DFT results

rhombohedral Ga₄PSb₃ (No. 160) | PET-OMAD-S (machine-learned potential) | volume: 26 Å³/atom
monoclinic Pt₄SiGe₃ (No. 6) | PET-OMAD-S (machine-learned potential) | volume: 16 Å³/atom
TaAlCu4 (F-43m) | HSE06 | volume: 13 Å³/atom
trigonal Cs₂KCl₃ (No. 164) | PET-MAD-S 1.6 (machine-learned potential) | volume: 39 Å³/atom
tetragonal Mo₂RuIr₅Al₄ (No. 139) | PBEsol | volume: 14 Å³/atom
tetragonal Ga₂Al₃As₅ (No. 119) | r2SCAN | volume: 23 Å³/atom
monoclinic La₄S₄TeSe (No. 12) | PET-OMAD-S (machine-learned potential) | volume: 34 Å³/atom
orthorhombic In₄NAs₃ (No. 38) | r2SCAN | volume: 25 Å³/atom